When tetragonal Ga<sub>4</sub>Co<sub>3</sub>Mn (P4/mmm, tetragonal) (face: (0 0 1)) is calculated with r²SCAN, the E<sub>surf</sub> of the energetically most favourable (001) termination is 1.09 J/m^2 and the work function Φ of the (001) surface (lowest-energy termination) is 3.64 eV.

We ran r²SCAN+rVV10 on MgGeP2 (I-42d) and found that its E<sub>surf</sub> of the energetically most favourable (001) termination is 0.898 J/m^2.

We ran PBEsol on CaLaCo4As4 (P4/mmm) (face: (0 0 1)) and found that its E<sub>surf</sub> of the energetically most favourable (001) termination is 0.55 J/m^2 and its work function Φ of the (001) surface (lowest-energy termination) is 4.02 eV.

When AgZn2GaSe4 (I-42m) is calculated with r²SCAN+rVV10, the E<sub>surf</sub> of the energetically most favourable (001) termination is 0.564 J/m^2.

When MAX-phase InZr<sub>2</sub>N (face: (0 0 1)) is calculated with r²SCAN, the E<sub>surf</sub> of the energetically most favourable (001) termination is 1.32 J/m^2 and the work function Φ of the (001) surface (lowest-energy termination) is 4.01 eV.

We ran r²SCAN on stannite Cu2ZnGeS4 (I-42m) and found that its E<sub>surf</sub> of the energetically most favourable (001) termination is 0.493 J/m^2.

When zincblende BeSe (F-43m, cubic) is calculated with r²SCAN, the E<sub>surf</sub> of the energetically most favourable (001) termination is 0.941 J/m^2.

We ran r²SCAN+rVV10 on melilite-type ZnSr<sub>2</sub>Si<sub>2</sub>O<sub>7</sub> (face: (0 0 1)) and found that its E<sub>surf</sub> of the energetically most favourable (001) termination is 1.33 J/m^2.

When RhSbTe (P213) is calculated with r²SCAN+rVV10, the E<sub>surf</sub> of the energetically most favourable (001) termination is 0.888 J/m^2.

We ran r²SCAN+rVV10 on CuBS2 (I-42d) and found that its E<sub>surf</sub> of the energetically most favourable (001) termination is 0.727 J/m^2.

We ran r²SCAN on U₂RuC₂ (#139) (face: (0 0 1)) and found that its E<sub>surf</sub> of the energetically most favourable (001) termination is 1.37 J/m^2 and its work function Φ of the (001) surface (lowest-energy termination) is 2.40 eV.

We ran r²SCAN on tetragonal In<sub>2</sub>Sr<sub>3</sub>O<sub>6</sub> (I4/mmm, tetragonal) and found that its E<sub>surf</sub> of the energetically most favourable (001) termination is 0.915 J/m^2.

We ran r²SCAN+rVV10 on chalcopyrite GaCuTe<sub>2</sub> (I-42d, tetragonal) and found that its E<sub>surf</sub> of the energetically most favourable (001) termination is 0.511 J/m^2.

We ran r²SCAN on tetragonal WSi2 (I4/mmm) (face: (0 0 1)) and found that its E<sub>surf</sub> of the energetically most favourable (001) termination is 2.59 J/m^2.

When InTaSe2 (P-6m2) (face: (0 0 1)) is calculated with r²SCAN, the E<sub>surf</sub> of the energetically most favourable (001) termination is 0.18 J/m^2 and the work function Φ of the (001) surface (lowest-energy termination) is 5.42 eV.

When hexagonal ZrO (face: (0 0 1)) is calculated with r²SCAN+rVV10, the E<sub>surf</sub> of the energetically most favourable (001) termination is 1.85 J/m^2.

We ran PBEsol on cubic Ga<sub>5</sub>La<sub>3</sub>O<sub>12</sub> (Ia-3d, cubic) (face: (0 0 1)) and found that its E<sub>surf</sub> of the energetically most favourable (001) termination is 1.041 J/m^2.

When tetragonal Sc<sub>2</sub>Sr<sub>3</sub>O<sub>6</sub> (I4/mmm, tetragonal) is calculated with r²SCAN, the E<sub>surf</sub> of the energetically most favourable (001) termination is 0.785 J/m^2.

When tetragonal Au<sub>2</sub>Sr<sub>5</sub>O<sub>8</sub> (I4/mmm, tetragonal) (face: (0 0 1)) is calculated with r²SCAN, the E<sub>surf</sub> of the energetically most favourable (001) termination is 1.02 J/m^2 and the work function Φ of the (001) surface (lowest-energy termination) is 3.81 eV.

We ran r²SCAN+rVV10 on tetragonal GaZn<sub>2</sub>CuTe<sub>4</sub> (I-42m, tetragonal) and found that its E<sub>surf</sub> of the energetically most favourable (001) termination is 0.509 J/m^2.

When LaAl2Ge2 (P-3m1) (face: (0 0 1)) is calculated with r²SCAN+rVV10, the E<sub>surf</sub> of the energetically most favourable (001) termination is 0.98 J/m^2.

We ran r²SCAN on trigonal Ga<sub>2</sub>MoTi<sub>3</sub> (P-3m1, trigonal) (face: (0 0 1)) and found that its E<sub>surf</sub> of the energetically most favourable (001) termination is 2.03 J/m^2 and its work function Φ of the (001) surface (lowest-energy termination) is 3.87 eV.

When zincblende BePo is calculated with r²SCAN+rVV10, the E<sub>surf</sub> of the energetically most favourable (001) termination is 0.477 J/m^2.

We ran r²SCAN+rVV10 on Be3N2 (Ia-3) and found that its E<sub>surf</sub> of the energetically most favourable (001) termination is 3.437 J/m^2.

We ran r²SCAN+rVV10 on hexagonal GaTi<sub>2</sub>N (P6<sub>3</sub>/mmc, hexagonal) (face: (0 0 1)) and found that its E<sub>surf</sub> of the energetically most favourable (001) termination is 2.18 J/m^2 and its work function Φ of the (001) surface (lowest-energy termination) is 4.25 eV.

We ran r²SCAN on tetragonal BiGd<sub>2</sub>O<sub>2</sub> (I4/mmm, tetragonal) (face: (0 0 1)) and found that its E<sub>surf</sub> of the energetically most favourable (001) termination is 0.94 J/m^2 and its work function Φ of the (001) surface (lowest-energy termination) is 4.73 eV.

When tetragonal AlCd<sub>2</sub>AgSe<sub>4</sub> (I-42m, tetragonal) (face: (0 0 1)) is calculated with r²SCAN+rVV10, the E<sub>surf</sub> of the energetically most favourable (001) termination is 0.53 J/m^2.

We ran r²SCAN on rhombohedral Ti<sub>8</sub>C<sub>5</sub> (R-3m, rhombohedral) (face: (0 0 1)) and found that its E<sub>surf</sub> of the energetically most favourable (001) termination is 2.00 J/m^2 and its work function Φ of the (001) surface (lowest-energy termination) is 4.70 eV.

We ran r²SCAN+rVV10 on Ba4GeAs4 (P-43n) and found that its E<sub>surf</sub> of the energetically most favourable (001) termination is 0.523 J/m^2.

We ran r²SCAN on hexagonal Hf<sub>3</sub>GeC<sub>2</sub> (P6<sub>3</sub>/mmc, hexagonal) (face: (0 0 1)) and found that its E<sub>surf</sub> of the energetically most favourable (001) termination is 1.82 J/m^2 and its work function Φ of the (001) surface (lowest-energy termination) is 5.11 eV.

When tetragonal Sn<sub>2</sub>GaSb (I-42d, tetragonal) (face: (0 0 1)) is calculated with r²SCAN+rVV10, the E<sub>surf</sub> of the energetically most favourable (001) termination is 0.57 J/m^2.

When hexagonal Mn<sub>2</sub>GeC (P6<sub>3</sub>/mmc, hexagonal) (face: (0 0 1)) is calculated with r²SCAN+rVV10, the E<sub>surf</sub> of the energetically most favourable (001) termination is 1.76 J/m^2 and the work function Φ of the (001) surface (lowest-energy termination) is 5.29 eV.